First-principles data

| formula | system | functional | remark | log10 of the site-normalized net reaction rate in s⁻¹ at 150 °C, with competing channels neglected | log10 of the site-normalized net reaction rate in s⁻¹ at 250 °C, with competing channels neglected | log10 of the site-normalized net reaction rate in s⁻¹ at 350 °C, with competing channels neglected | log10 of the site-normalized net reaction rate in s⁻¹ at 450 °C, with competing channels neglected |
|---|---|---|---|---|---|---|---|
| amorphous WO3, OH coverage 4.1 nm⁻² (native WOx model) | reaction BuSH → SBu* + H* (by S-H scission; BuSH = butanethiol), 1.46 nm² supercell, gas pressure 10 Pa | transition-state theory on r2SCAN+rVV10 | this method missed its lab check on sticking probabilities; one patch of a glass that a learned potential made; the product can fall back, so it assumes a further step that takes 1 s; with estimated vibrations | -9.7 | -10.4 | -10.9 | -11.2 |